Calculated properties

Within DFT (LDA), trigonal AlBP2 (space group P-3m1) (on the lattice of AlBAs2) is found to have an electronic density of states near the Fermi level (within about 0.2 eV) of 0.343 states/eV per atom. Within DFT-r2SCAN, rhombohedral Al2Cu3Ru3 (space group R-3m) is found to have an electronic density of states near the Fermi level (within about 0.2 eV) of 0.475 states/eV per atom, a spin polarisation of the electronic states near the Fermi level of -12.76 % and a highest spin magnetic moment among all atomic sites of 1.629 Bohr magnetons.